According to r²SCAN on r²SCAN+rVV10 geometries, a C atom (bonded to O and Mo, and to 3 W of the surface; one of 3 alike) of intact adsorbed Mo(CO)6 on adsorbate-free W(110) (adsorbed at an areal density of 0.88/nm²) (remark: at best metastable, as a reacted form is lower) has a ground-state partial charge on C from Bader analysis of -0.34 e, a net Bader charge of the core-ionized carbon atom, core-hole charge included of -0.81 e, a Bader electron gain ΔN of the adsorbate in response to core ionization (overestimates the transferred charge) of 1.05 and a range (max − min) of C 1s shifts over like atoms in the initial-state approximation of 0.06 eV. According to r²SCAN on r²SCAN+rVV10 geometries, a C atom (bonded to 3 H and S) of intact adsorbed MeSH on Ir(111) with a quarter monolayer of O adsorbed at fcc hollows in a (2×2) pattern (adsorbed at an areal density of 0.98/nm²) has a ground-state partial charge on C from Bader analysis of -0.18 e, a net Bader charge of the core-ionized carbon atom, core-hole charge included of -1.15 e and a Bader electron gain ΔN of the adsorbate in response to core ionization (overestimates the transferred charge) of 0.50. At the r²SCAN on r²SCAN+rVV10 geometries level, a C atom (in C9H9O3Ru; bonded to O and Ru) of the adsorbed product of the step Ru(dmbd)(CO)3 → C9H9O3Ru* + H* (Ru(dmbd)(CO)3 dissociates at a C-H bond of one of the diene's methyls; dmbd = 2,3-dimethylbutadiene) on adsorbate-free Pt(111) (adsorbed at an areal density of 0.94/nm²) (remark: the program warned about the relaxation's electronic state; the product may have lower forms) shows a ground-state partial charge on C from Bader analysis of 1.04 e, a net Bader charge of the core-ionized carbon atom, core-hole charge included of 0.40 e and a Bader electron gain ΔN of the adsorbate in response to core ionization (overestimates the transferred charge) of 0.90. According to r²SCAN on r²SCAN+rVV10 geometries, a C atom (bonded to 2 H and 2 C; one of 2 alike) of intact adsorbed (benzene)(1,3-cyclohexadiene)ruthenium on Mo(110)-(2×1)-O (θ = 1/2, 3-fold hollow sites) (adsorbed at an areal density of 0.89/nm²) (remark: partly dissociated, with a bond stretched by over 18%; at best metastable, as a reacted form is lower) has a ground-state partial charge on C from Bader analysis of 0.04 e. According to r²SCAN on r²SCAN+rVV10 geometries, a C atom (bonded to 3 H and Ga) of intact adsorbed GaMe on adsorbate-free Cu(111) (adsorbed at an areal density of 1.14/nm²) has a ground-state partial charge on C from Bader analysis of -0.40 e. At the r²SCAN on r²SCAN+rVV10 geometries level, a C atom (bonded to 3 H and N; one of 10 alike) of intact adsorbed Ta(NMe2)5 on bare TiN(100) (coverage 0.86 per nm²) (remark: the hole is probably overscreened in this small cell) shows a net Bader charge of the core-ionized carbon atom, core-hole charge included of -0.79 e and a Bader electron gain ΔN of the adsorbate in response to core ionization (overestimates the transferred charge) of 0.63. At the r²SCAN on r²SCAN+rVV10 geometries level, a C atom (in C2H7HfO3Zn; bonded to 3 H and C) of the adsorbed product of the step Hf-O-H* + ZnEt2 → Hf-O-ZnEt* + C2H6 (earlier: HfCl4 binds at O-H and loses Cl as HCl, then H2O replaces the grafted group's Cl with OH, releasing HCl (three times)) on α-cristobalite SiO2(101) slab with single (Q3) silanols at a coverage of 4.9 nm⁻² (adsorbed at an areal density of 0.61/nm²) (remark: the product may have lower forms) shows a ground-state partial charge on C from Bader analysis of -0.02 e, a net Bader charge of the core-ionized carbon atom, core-hole charge included of -1.12 e and a Bader electron gain ΔN of the adsorbate in response to core ionization (overestimates the transferred charge) of 0.06. According to r²SCAN on r²SCAN+rVV10 geometries, a C atom (in C9H17HfN2O3; bonded to 3 H and N; one of 4 alike) of the adsorbed product of the step O-Hf(C5H5)(NMe2)2* + O3 → O-Hf(NMe2)2(C5H5O3)* (earlier: HfCp(NMe2)3 binds at O-H and loses NMe2 as HNMe2) on hydroxylated m-HfO2(-111) with terminal and bridging OH coverages of 2.3 and 2.3 nm⁻² (adsorbed at an areal density of 0.76/nm²) (remark: the product may have lower forms) has a ground-state partial charge on C from Bader analysis of 0.29 e, a net Bader charge of the core-ionized carbon atom, core-hole charge included of -0.81 e, a Bader electron gain ΔN of the adsorbate in response to core ionization (overestimates the transferred charge) of 0.14 and a range (max − min) of C 1s shifts over like atoms in the initial-state approximation of 0.34 eV. According to r²SCAN on r²SCAN+rVV10 geometries, a C atom (bonded to H, O and 2 C; C-O 1.43 Å, C-C 1.52 Å; one of 3 alike) of intact adsorbed Ti(OiPr)4 on hydroxylated α-Al2O3(0001), with 15.3 bridging OH per nm² (coverage 0.73 per nm²) has a ground-state partial charge on C from Bader analysis of 0.53 e, a net Bader charge of the core-ionized carbon atom, core-hole charge included of -0.56 e, a Bader electron gain ΔN of the adsorbate in response to core ionization (overestimates the transferred charge) of 0.09 and a range (max − min) of C 1s shifts over like atoms in the initial-state approximation of 0.10 eV. According to r²SCAN on r²SCAN+rVV10 geometries, a C atom (bonded to 2 H, C and Al; one of 3 alike) of gaseous triethylaluminium (AlEt3) (isolated molecule) has a ground-state partial charge on C from Bader analysis of -0.70 e and a net Bader charge of the core-ionized carbon atom, core-hole charge included of -1.33 e. According to r²SCAN on r²SCAN+rVV10 geometries, a C atom (bonded to 3 H and C; one of 3 alike) of gaseous isobutane (isolated molecule) has a ground-state partial charge on C from Bader analysis of -0.07 e and a net Bader charge of the core-ionized carbon atom, core-hole charge included of -1.10 e. At the r²SCAN on r²SCAN+rVV10 geometries level, a C atom (bonded to 3 H and N, and to Zr of the surface) of intact adsorbed HfCp(NMe2)3 on clean (-111) face of ZrO2 in the monoclinic phase (adsorbed at an areal density of 0.75/nm²) shows a ground-state partial charge on C from Bader analysis of 0.30 e, a net Bader charge of the core-ionized carbon atom, core-hole charge included of -0.78 e and a Bader electron gain ΔN of the adsorbate in response to core ionization (overestimates the transferred charge) of 0.16. At the r²SCAN on r²SCAN+rVV10 geometries level, a C atom (in C2H6Si; bonded to 3 H and Si; one of 2 alike) of reacted SiMe3Cl (split into C2H6Si (on Ru), CH3 (on Ru) and Cl (on Al and Ru)) on bare (110) face of RuAl (adsorbed at an areal density of 1.00/nm²) (remark: other products may be lower) shows a ground-state partial charge on C from Bader analysis of -0.71 e, a net Bader charge of the core-ionized carbon atom, core-hole charge included of -1.38 e and a Bader electron gain ΔN of the adsorbate in response to core ionization (overestimates the transferred charge) of 0.71. According to r²SCAN on r²SCAN+rVV10 geometries, a C atom (in C5HF6O2; bonded to O and 2 C, and to O of the surface) of reacted hexafluoroacetylacetone (enol) (split into C5HF6O2 (on Ga and O) and H (on O)) on clean (010) surface of β-Ga2O3 (adsorbed at an areal density of 0.73/nm²) (remark: the surface is metastable, as it has a lower form; other products may be lower) has a ground-state partial charge on C from Bader analysis of 1.18 e, a net Bader charge of the core-ionized carbon atom, core-hole charge included of 0.09 e and a Bader electron gain ΔN of the adsorbate in response to core ionization (overestimates the transferred charge) of 0.61. According to r²SCAN on r²SCAN+rVV10 geometries, a C atom (in C3H8AlO2; bonded to 3 H and C; one of 2 alike) of the adsorbed product of the step O-AlMe(OiPr)* + H2O → O-Al(OH)(OiPr)* + CH4 (earlier: AlMe2(OiPr) monomer binds at O-H and loses Me as CH4) on amorphous InGaZnO4 bearing 6.9 OH groups per square nanometer (adsorbed at an areal density of 0.86/nm²) (remark: one small patch, and a learned potential made the glass; the surface is metastable, as it has a lower form; the product may have lower forms) has a ground-state partial charge on C from Bader analysis of 0.04 e, a net Bader charge of the core-ionized carbon atom, core-hole charge included of -1.10 e, a Bader electron gain ΔN of the adsorbate in response to core ionization (overestimates the transferred charge) of 0.10 and a range (max − min) of C 1s shifts over like atoms in the initial-state approximation of 0.16 eV. According to r²SCAN on r²SCAN+rVV10 geometries, a C atom (bonded to 2 H and 2 C; one of 4 alike) of intact adsorbed HexSH on (0001) face of ruthenium with 25% of its hcp hollows filled by oxygen in a 2×2 superstructure (adsorbed at an areal density of 0.99/nm²) has a ground-state partial charge on C from Bader analysis of 0.06 e and a range (max − min) of C 1s shifts over like atoms in the initial-state approximation of 0.50 eV. At the r²SCAN on r²SCAN+rVV10 geometries level, a C atom (in C5H7O2; bonded to 2 C and O) of reacted acetylacetone (enol) (split into C5H7O2 (on Al and N) and H (on N)) on bare (10-10) face of AlN (adsorbed at an areal density of 1.08/nm²) (remark: other products may be lower) shows a ground-state partial charge on C from Bader analysis of 0.34 e, a net Bader charge of the core-ionized carbon atom, core-hole charge included of -0.65 e and a Bader electron gain ΔN of the adsorbate in response to core ionization (overestimates the transferred charge) of 0.22. According to r²SCAN on r²SCAN+rVV10 geometries, a C atom (bonded to H, N and C) of intact adsorbed pyridine on clean NiSi(010) slab (Miller indices referred to the Pnma cell with b shortest) (adsorbed at an areal density of 0.89/nm²) (remark: the thin slab distorts; the surface is metastable, as it has a lower form) has a ground-state partial charge on C from Bader analysis of 0.42 e, a net Bader charge of the core-ionized carbon atom, core-hole charge included of -0.76 e and a Bader electron gain ΔN of the adsorbate in response to core ionization (overestimates the transferred charge) of 0.91. According to r²SCAN on r²SCAN+rVV10 geometries, a C atom (in C2H5O3Zn; bonded to 2 H, O and C) of the adsorbed product of the step O-ZnEt* + O3 → O-Zn(OOOEt)* (earlier: ZnEt2 binds at O-H and loses Et as C2H6) on (0001)-oriented wurtzite-phase ZnO, surface-hydroxylated to 5.6 bridging OH groups/nm² (adsorbed at an areal density of 0.92/nm²) (remark: the slab has an unscreened polarization field; the product may have lower forms) has a ground-state partial charge on C from Bader analysis of 0.45 e, a net Bader charge of the core-ionized carbon atom, core-hole charge included of -0.61 e and a Bader electron gain ΔN of the adsorbate in response to core ionization (overestimates the transferred charge) of 0.13. According to r²SCAN on r²SCAN+rVV10 geometries, a C atom (in C4H12NSi; bonded to 3 H and Si; one of 2 alike) of reacted SiMe2(NMe2)2 (split into C4H12NSi (on Ge and Si) and C2H6N (on Si)) on clean, dimerized Si0.5Ge0.5(100) with p(2x2) dimer buckling (adsorbed at an areal density of 0.82/nm²) (remark: one random arrangement of the alloy; other products may be lower) has a ground-state partial charge on C from Bader analysis of -0.69 e, a net Bader charge of the core-ionized carbon atom, core-hole charge included of -1.40 e, a Bader electron gain ΔN of the adsorbate in response to core ionization (overestimates the transferred charge) of 0.38 and a range (max − min) of C 1s shifts over like atoms in the initial-state approximation of 0.05 eV. According to r²SCAN, the O_{i}–C_{N} center in β-silicon nitride (charge +1, on the N site with 3 Si at 1.73 Å, atom: C with 1 O at 1.24 Å and 2 Si at 1.85 to 1.87 Å, part of the defect) has a ground-state q_Bader(C) of -0.30 e. According to r²SCAN, Si_{i} in 4H-silicon carbide (P6_3mc, #186) (4H polytype, charge -2, on the Si site with 4 C at 1.88 to 1.89 Å, atom: C with 4 Si at 1.78 to 1.92 Å, 1.9 Å from the defect) (remark: leaves out electrons in basins with no nucleus) has a ground-state q_Bader(C) of -2.80 e and a Bader charge difference Δq of C (defective minus pristine crystal) of -0.07 e. At the r²SCAN on r²SCAN+rVV10 geometries level, a C atom (bonded to 2 H, C and S) of intact adsorbed EtSH on anatase TiO2(001) hydroxylated to 4.7 terminal OH groups/nm² (adsorbed at an areal density of 0.78/nm²) (remark: the real surface's full reconstruction is left out) shows a ground-state partial charge on C from Bader analysis of -0.07 e, a net Bader charge of the core-ionized carbon atom, core-hole charge included of -1.07 e and a Bader electron gain ΔN of the adsorbate in response to core ionization (overestimates the transferred charge) of 0.15. At the r²SCAN on r²SCAN+rVV10 geometries level, a C atom (bonded to 2 O and C) of gaseous trifluoroacetic acid (CF3COOH) (isolated-molecule calculation) shows a ground-state partial charge on C from Bader analysis of 1.72 e and a net Bader charge of the core-ionized carbon atom, core-hole charge included of 0.61 e.